cubic WPd12 [Im-3] by PET-MAD-S 1.6 (machine-learned potential) -> frequency of the lowest Γ-point optical mode (negative values denote imaginary frequencies) 89.75 1/cm